Computed values

Task: estimate the rVV10 result for monoclinic ordered MgBr$_{0.5}$I$_{1.5}$ (Pm) (under uniaxial strain of +3% in the [010] direction).
Answer: E$_{strained}$ − E$_{unstrained}$ 3.486 meV/atom and uniaxial stress σ (positive in tension) 1.112 GPa

Q: What does PET-OMAD-S (machine-learned potential) give for tetragonal ordered Sc$_{0.75}$In$_{0.25}$N (I4/mmm) (+2% [001] uniaxial strain, lateral dimensions fixed)?
A: The E$_{strained}$ − E$_{unstrained}$ is 4.539 meV/atom and the uniaxial stress σ (positive in tension) is 6.123 GPa.

Task: estimate the HSE06+D3(BJ) result for HfTiSe4 (P2/m) (-1% biaxial strain in the (100) plane).
Answer: E$_{strained}$ − E$_{unstrained}$ 2.260 meV/atom and mean in-plane stress σ$_∥$ (positive = tensile) -1.624 GPa

Task: estimate the PBEsol result for monoclinic SiO$_2$ (C2) (under biaxial strain of -0.8% in the (010) plane).
Answer: E$_{strained}$ − E$_{unstrained}$ 0.520 meV/atom and mean in-plane stress σ$_∥$ (positive = tensile) -0.660 GPa

Q: What does PBEsol give for orthorhombic ordered BaPdSi$_{0.5}$Ge$_{2.5}$ (Amm2) (+3.6% shear deformation between [010] and [100]) (remark: doubtful)?
A: The E$_{strained}$ − E$_{unstrained}$ is 2.089 meV/atom.

Q: What does r²SCAN give for tetragonal KN3 (I4/mcm) (-3% uniaxial strain along [100], other dimensions held)?
A: The E$_{strained}$ − E$_{unstrained}$ is 2.473 meV/atom and the uniaxial stress σ (positive in tension) is -1.674 GPa.

Q: What does r2SCAN+rVV10 give for monoclinic ordered Sn$_{0.25}$Ge$_{0.75}$S (Pm) (under biaxial strain of -1.2% in the (001) plane)?
A: The E$_{strained}$ − E$_{unstrained}$ is 1.983 meV/atom and the mean in-plane stress σ$_∥$ (positive = tensile) is -1.232 GPa.

Q: What does PET-MAD-S 1.6 (machine-learned potential) give for hexagonal intermetallic ScPt$_2$Zn$_3$ (P6/mmm) ((0001) biaxial strain, ε$_∥$ = +1%, ε$_⊥$ = 0)?
A: The E$_{strained}$ − E$_{unstrained}$ is 2.652 meV/atom and the mean in-plane stress σ$_∥$ (positive = tensile) is 2.577 GPa.